Formula, Space group, System, Method, Remark, Result
4H-SiC, -, "interstitial oxygen atom paired with titanium incorporated on the silicon sublattice (O_i–Ti_Si), 4H polytype, charge -2, on the Si site with 4 C at 1.88 to 1.89 Å, atom: C with 3 Si at 1.82 to 1.90 Å and 1 Ti at 2.06 Å, 2.1 Å from the defect", DFT-r2SCAN, -, Bader charge of C (ground state) -2.51 e; change in the Bader charge of C (from the perfect crystal) 0.22 e
non-crystalline In–Ga–Zn oxide with [In]:[Ga]:[Zn] = 5:1:6, -, "O atom (of a hydroxyl; neighbours Zn at 1.96 Å (which has 4 O), Zn at 1.99 Å (4 O), In at 2.18 Å (4 O); H at 1.008 Å; 1.01 Å from the defect) at interstitial H (charge +1; as a hydroxyl; nearest metals Zn at 2.4 Å, Zn at 2.4 Å, In at 2.6 Å, Ga at 2.7 Å and In at 2.9 Å), 1 eV broadening, energy scale calibrated to ZnO's measured peak", r2SCAN with half a core hole, such values missed their lab check; a learned potential made the glass, onset of the O K-edge absorption (where the cross-section reaches 0.25 Mb) 533.85 eV; centroid of the O K-edge absorption (over 528 to 548 eV) 540.36 eV; peak energy of the O K-edge absorption (1st of 2 peaks) 538.5 eV; peak energy of the O K-edge absorption (2nd of 2 peaks) 541.5 eV
cubic diamond (C), -, "gold on a lattice site (Au_C), charge 0, spin 3/2, about Td symmetry, nucleus: C with 4 C at 1.52 to 1.55 Å, 3.94 Å from the atom with the most spin, mean of 12 alike", DFT-HSE06, -, isotropic ¹³C hyperfine coupling a 11.7 MHz; axial ¹³C hyperfine coupling b (A∥ = a + 2b) 1.40 MHz; net spin on the atom (in its Voronoi cell) 0.032 electrons; net s spin on the atom (in its PAW sphere) 0.005 electrons; net p spin on the atom (in its PAW sphere) 0.019 electrons
unpassivated Ge(100) reconstructed into asymmetric dimers with p(2×2) periodicity, -, "band of the rock of CH3 bonded to N (the 3rd highest in wavenumber of 4 such; one mode per cell) at the reacting site after the step SiMe3(NMe2) → SiMe3* + NMe2*, 1.3 nm² cell", rev-vdW-DF2, not checked against measurements; the product may have lower forms, "infrared intensity (per cell, field normal to the surface) 0.0 km/mol"
"TiO2(001) (anatase, hydroxylated, terminal OH at 4.7 nm⁻²)", -, "C atom (in C12H30N3Ti; bonded to 3 H and C; one of 6 alike) of the adsorbed product of the step O-H* + Ti(NEt2)4 → O-Ti(NEt2)3* + HNEt2, coverage 0.78 per nm²", r2SCAN ΔSCF on r2SCAN+rVV10 geometries, "its lab check passed, but had no case like this; the real surface's full reconstruction is left out; the product may have lower forms", "core-level C 1s binding energy (from the vacuum level of the adsorbate-free surface, calibrated to one measured line) 289.77 eV"
polar orthorhombic (Pca21) HfO2 with In on 6.25% of the cation sites and compensating vacancies on 1.56% of the O sites, -, "(111) film at -2% biaxial strain, one quasi-random Hf30In2O63 cell, uniform polarization reversal through the tetragonal structure", r2SCAN+rVV10, the tetragonal structure is distorted, volume per cation site (at the transition state) 33.26 Å³; computed band gap (at the transition state) 3.78 eV
Na on W's site in amorphous W50Si20N30, -, mean over sites, RPBE on r2SCAN geometries, not checked against measurements; a learned potential made the glass; some hops differ from the host atom's; only 1 site gave a value; sites were chosen for an easy hop of the host's atom, activation energy of the vacancy hop relative to W's own (barrier difference less binding) -1.08 eV
hydroxyl-terminated α-Al2O3(0001) at a bridging OH coverage of 15.3 nm⁻², -, "O atom (in a molecule with no bond to the surface; bonded to C; one of 6 alike) of intact adsorbed dicobalt hexacarbonyl tert-butylacetylene, coverage 0.73 per nm²", HSE06 ΔSCF on r2SCAN+rVV10 geometries, "its lab check passed, but had no case like this; less sure, as electrons probably drifted into a level that the hole pulls down", "core-level O 1s binding energy (from the vacuum level of the adsorbate-free surface, calibrated to one measured line) 538.60 eV; core-level O 1s binding-energy shift (relative to the substrate's own line) 4.44 eV"
o-Hf0.5Zr0.5O2(100) on a-SiO2, -, "O atom (bonded to 1 Si at 1.62 Å, 1 Hf at 2.07 Å and 1 Zr at 2.45 Å; 3.1 Å from the defect's centre; 0.1 Å into the orthorhombic Hf0.5Zr0.5O2 from the interface) at an O vacancy with added F (charge -1; 0.7 Å into the orthorhombic Hf0.5Zr0.5O2 from the interface) in a stack", PBEsol ΔSCF on HSE06 geometries, atoms' shifts narrowly missed their lab check; one small model of the interface; the alloy is an ordered stand-in, core-level O 1s binding-energy shift (relative to the same atom without the defect) -0.41 eV; initial-state part of the O 1s shift (relative to the same atom without the defect) -0.33 eV; final-state (screening) part of the O 1s shift (relative to the same atom without the defect) -0.08 eV
amorphous Si44O66 cell representing SiOₓ at x = 1.5, -, "reaction Si-O + HCl → Si-Cl + H-O of one molecule with one Si-O bond, mean over 2 typical bonds", r2SCAN+rVV10, "barely checked against measurements; the glass is a bond-switching model; probably about 0.2 eV too low, to judge by coupled cluster on molecules; at some sites the attacked bond doesn't fully break", transition-state energy (relative to the free gas and the empty glass) 1.38 eV; activation barrier (from the molecule's lowest state beside the bond) 1.38 eV
oxygen vacancy with an added hydrogen atom near the interface of amorphous SiO2 deposited on monolayer MoS2, -, 1.8 Å into the amorphous SiO2 from interface 1, r2SCAN+rVV10, one site in one model; a metastable level in HSE06; the passivant doesn't stay bonded at the defect; includes a wider rearrangement of the stack; an unsure charge correction; the same calculation in HSE06 missed its lab check, transition level above valence band of monolayer MoS2 (+3/+2) 0.56 eV
monoclinic HfO2, P2_1/c, "zirconium incorporated on the hafnium sublattice paired with silicon incorporated on the hafnium sublattice (Zr_Hf–Si_Hf), charge -1, spin 1/2, about C1 symmetry, nucleus: Si with 3 O at 1.67 to 1.70 Å, part of the defect and with the most spin", PBEsol on HSE06 geometries, the isotropic part lacks core polarization, isotropic ²⁹Si hyperfine coupling a -1614 MHz; axial ²⁹Si hyperfine coupling b (A∥ = a + 2b) -53.5 MHz
ligand-exchange pathway from NbH2Cl3 + BH3 to NbH3Cl2 + BH2Cl in the gas phase, -, -, collision-limit rate theory on ωB97M-V//ωB97X-D3(BJ), "not checked against measurements; no saddle was found, and the real rate may be far lower; the pair may be trapped as a complex", "log10 of an upper bound on the reaction probability per collision (100 °C, high-pressure limit) -3.2; log10 of an upper bound on the reaction probability per collision (200 °C, high-pressure limit) -2.5; log10 of an upper bound on the reaction probability per collision (300 °C, high-pressure limit) -2.0; log10 of an upper bound on the reaction probability per collision (400 °C, high-pressure limit) -1.7"
gas-phase protolysis transition state [PtCl2(CO)2···CH3C(O)OH]‡ leading to Pt(CH3C(O)O)Cl(CO)2 + HCl, -, "singlet path, step 1 of 2", ωB97X-D3(BJ), -, H-Cl distance (bond that the reaction forms) 1.84 Å; H-Cl Mayer bond order (bond that the reaction forms) 0.27
antipolar orthorhombic (Pbca) HfO2 with Ce on 12.5% of the cation sites, -, "clamped to the polar phase's (001) plane at +2% biaxial strain, in its own lowest orientation, one quasi-random Hf28Ce4O64 cell", r2SCAN+rVV10, -, effective coordination number of Ce 6.8; mean bond length of Ce 2.280 Å; effective coordination number of Hf 6.8; mean bond length of Hf 2.152 Å; effective coordination number of O 3.4; mean bond length of O 2.162 Å
"monolayer PbSnSSe in the SnS structure (Sn, S above, Pb, Se below)", -, uniform polarization reversal at fixed lattice, r2SCAN+rVV10, not checked against measurements, switching barrier 63.67 meV per 4-atom cell
reaction Co(Me-amd)2* → Co(CH3NC(CH2)NCH3)(Me-amd)* + H* on Si-terminated CoSi2(111) precovered with 2.0 Me-amd per nm², -, "1.49 nm² cell, Me-amd: N,N'-dimethylacetamidinate", RPBE//rev-vdW-DF2, "the layer rearranges into a higher form than its reference, and a lower one may exist", "energy of the transition state relative to the gas-phase reactant 2.08 eV; energy of the transition state less that on the clean surface, both relative to the gas 2.81 eV"
a-SiO2 terminated by OH at an areal density of 4.1 nm⁻², -, "band of the antisymmetric Si-O stretch of O bonded to two Si (one mode per cell) at the reacting site after the step O-H* + SiMe3(OEt) → O-SiMe2(OEt)* + CH4, 1.5 nm² cell", r2SCAN+rVV10, "one small patch, and a learned potential made the glass; the product may have lower forms", mean length of the stretching bonds 1.619 Å; Cartesian force constant between the bond's two atoms (along the bond) 26.0 eV/Å²
Sb diffusion along the Σ5 (210)[001] symmetric tilt grain boundary in fcc Rh, -, -, RPBE, the same calculation in r2SCAN missed its lab check, energy of the substitutional Sb above the most stable state of Sb there 0.00 eV; energy of the pair of substitutional Sb and a vacancy on Rh sites above the most stable state of Sb there 0.44 eV; energy of the Sb interstitial or interstitialcy above the most stable state of Sb there 1.02 eV
single Hf adatom at an A step (with a square microfacet) of Ag(111), -, -, transition-state theory on r2SCAN+rVV10, "this method missed its lab check on barriers; the adatom is metastable, as it's lower once it enters or rearranges the surface", rate per path of hopping along the step's foot (25 °C) 1.7e+06 s⁻¹; rate per path of hopping along the step's foot (100 °C) 2.9e+07 s⁻¹; rate per path of hopping along the step's foot (250 °C) 7.4e+08 s⁻¹; rate per path of hopping along the step's foot (400 °C) 4.4e+09 s⁻¹
zinc blende ZnO with Mn on 33.3% of the cation sites, -, "stress-free, one quasi-random Zn32Mn16O48 cell", DFT (LDA), "the same calculation in HSE06 missed its lab check; an electronic state is unsure; a structure has almost no gap, so the k-mesh may be too coarse", computed band gap (counting any defect levels) 0.00 eV
SiHCl3* dissociation into SiCl3* and H* on the Si-terminated (112) surface of tetragonal MoSi2 with 8.1 preadsorbed Cl atoms per nm², -, 1.24 nm² cell, harmonic transition-state theory on rev-vdW-DF2, "this method missed its lab check on clean surfaces' barriers; the layer has a lower arrangement that the search missed; the surface itself rearranges; the layer rearranges into a higher form than its reference, and a lower one may exist; may include a further rebuilding of the surface; may be too fast, as any rise to the separated fragments isn't counted", "log10 of the reaction probability per collision from the gas (300 °C, if the layer doesn't block it) -20.7"
alpha-BeO, -, "boron incorporated on the beryllium sublattice (B_Be), net spin 1 μB at charge 0 and 0 μB at charge -1", DD-r2SCAN, one charge is never the lowest (negative U); such values missed their lab check, "relaxation energy (charge 0, from the geometry of charge -1) 2.69 eV; Huang Rhys factor (charge 0, from the geometry of charge -1) 29; effective phonon energy (charge 0, along the 0/-1 configuration coordinate) 87 meV; relaxation energy (charge -1, from the geometry of charge 0) 2.63 eV; Huang Rhys factor (charge -1, from the geometry of charge 0) 25; effective phonon energy (charge -1, along the 0/-1 configuration coordinate) 100 meV"
ordered In0.5Ga0.5As, -, "In primary knock-on atom (PKA), CuAu-ordered zinc blende structure, bonded to 4 As, 144-atom cell at 0 K, kicked along [-0.48 -0.73 1], 14° from pointing at a bonded neighbour, on a line that passes 0.6 Å from the As atom 2.5 Å ahead, one trajectory after a recoil of 10.9 eV", r2SCAN molecular dynamics, -, closest Ga-In approach in the cell 2.52 Å; closest In-In approach in the cell 3.59 Å